First-principles data

We ran HSE06 hybrid DFT on a Si(B) center in triclinic dimagnesium diborate (Wyckoff position 2i (0.2, 0.68, 0.36)) and found that its ε(−/+) − E_v is 4.48 eV and its E_c − ε(−/+) is 2.70 eV.
When the (010) surface of C12H6KN4O2S (space group P21/m) (ending in O over KC12N4H6S, from the bulk band edges) is calculated with r²SCAN+rVV10, the CBM depth below vacuum is 4.49 eV.
We ran r²SCAN+U on a β-dinickel diphosphate(010) slab (outermost layer Ni, subsurface 2 O) and found that its site-projected magnetic moment of the outermost Ni atoms is 1.64 Bohr magnetons.
We ran r2SCAN meta-GGA on an Ag3AsSe3(11-20) slab (space group R3c, rhombohedral) (outermost layer Ag, subsurface AgSe) and found that its surface energy σ is 0.28 J/m2.
When a N(Se) center in AgGa2AsSe2 (space group I-4m2, tetragonal) is calculated with r²SCAN+rVV10 with HSE06 band edges, the ε(−/0) − E_v is 0.31 eV and the E_c − ε(−/0) is 0.61 eV.
When Mn3PSe8 (space group R-3m, rhombohedral) is calculated with r²SCAN+rVV10, the theoretical 1L band gap is 0.11 eV and the theoretical single-layer minimum direct E_g (same spin channel) is 0.11 eV.
When double perovskite NiMnSc2O6 is calculated with r²SCAN+U, the theoretical VBM–CBM gap is 2.14 eV.
We ran r²SCAN with HSE06 band edges on Au3SbS3 (space group R3c) and found that its E_C − E_F at the n-type dopability limit is 0.45 eV.
When a self-trapped electron in AgInSeS (space group Cc) is calculated with r²SCAN+rVV10 (remark: no self-trapped carrier was found), the self-trapping energy is 0.00 eV.
When a Gd5In3O(001) slab (space group I4/mcm, tetragonal) (outermost layer GdIn2, subsurface 2 Gd) is calculated with r2SCAN meta-GGA, the work function Φ is 3.71 eV.
When Y5TiN6 (space group C2/m, monoclinic) is calculated with r2SCAN meta-GGA, the formation enthalpy is -1.87 eV/atom.
When a V(Sb) center in monoclinic sodium metathioantimonite is calculated with r²SCAN with HSE06 band edges (remark: further charges may be stable), the ε(3−/+) − E_v is 0.39 eV and the E_c − ε(3−/+) is 1.18 eV.
When a v(O) center in TaVO5 (space group P21/c, monoclinic) (Wyckoff site 4e at 0.01, 0.52, 0.26, growth conditions giving the lowest defect formation energy) is calculated with r²SCAN with HSE06 band edges (remark: further charges may be stable), the formation energy at the VBM for charge state +2 is -3.94 eV and the formation energy at the VBM for charge state +1 is -0.91 eV.
We ran r2SCAN meta-GGA on the (010) surface plane of Pb2ZrTiO6 (lead zirconate titanate 50/50) (space group Cm, monoclinic) (outermost layer a half layer of O, subsurface Pb2ZrTiO2) and found that its surface energy σ is 1.11 J/m2.
When a Ba3Zr2TiO9(10-10) slab (space group P-3m1, trigonal) (outermost layer a half layer of O, subsurface BaTiO, from the bulk band edges) is calculated with r2SCAN meta-GGA, the CBM depth below vacuum is 3.06 eV.
We ran r2SCAN meta-GGA on a Ti3WB4(100) slab (space group Pm, monoclinic) (outermost layer Ti, subsurface B and B) and found that its work function Φ is 4.06 eV.